LaGa₂Al₂ (space group #139), Lu_La center, site fraction 1/9 / r²SCAN+SOC / N(E) within ~0.4 eV of EF 0.418 states/eV per atom
Mg₂RhAl₃ (space group #166), Ru_Rh center, site fraction 1/4 / PBEsol / N(E) within ~0.4 eV of EF 0.363 states/eV per atom
SrFe₂P₄ (space group #139) / HSE03 / N(E) within ~0.4 eV of EF 0.417 states/eV per atom
BaZnGa (space group #194) / HSE06 / N(E) within ~0.4 eV of EF 0.723 states/eV per atom
WMo4Rh5 (space group P4/mmm) / HSE06 / N(E) within ~0.4 eV of EF 0.413 states/eV per atom / Voigt–Reuss–Hill shear modulus 176.2 GPa / Hill-averaged Young's modulus 444.6 GPa / elastic stiffness coefficient c11 641.3 GPa / elastic stiffness coefficient c12 91.43 GPa / elastic stiffness coefficient c13 199.0 GPa
CaAgZnSi₂ (space group #119) / optB86b-vdW / N(E) within ~0.4 eV of EF 0.202 states/eV per atom
ScZr4Se8 (space group R-3m), neutral C interstitial, 26-atom cell / GFN1-xTB (tight binding) (remark: doubtful: it relaxed to a cell whose proportions differ from the given one's by over 8%) / N(E) within ~0.4 eV of EF 2.229 states/eV per atom
L12 NbRu₃, Sc_Nb center, site fraction 1/8 / LDA / N(E) within ~0.4 eV of EF 1.179 states/eV per atom
HfPd₉Zn₂ (space group #123), In_Zn center, site fraction 1/4 / r2SCAN / N(E) within ~0.4 eV of EF 0.708 states/eV per atom
NbWMo2Te8 (space group P-6m2) / r2SCAN / N(E) within ~0.4 eV of EF 0.300 states/eV per atom
Nb₆C₃N (space group #146), Ge_C center (site 1 of 3), site fraction 1/12 / r2SCAN / N(E) within ~0.4 eV of EF 0.416 states/eV per atom
2H-NbSe₂, I_Se center, site fraction 1/16 / r²SCAN+D3(BJ)-ATM (remark: doubtful: the cells may differ in a second way, such as a distortion that only some of them made, so their differences needn't come from the stated change) / N(E) within ~0.4 eV of EF 0.564 states/eV per atom